First-principles data

[HSE06 hybrid DFT] cesium potassium gold chloride (Cs3KAuCl3) in P4/mmm: calculated energy band gap = 3.59 eV
[B3PW91] potassium sodium zinc phosphide (KNaZn2P2) in P4mm: calculated energy band gap = 1.92 eV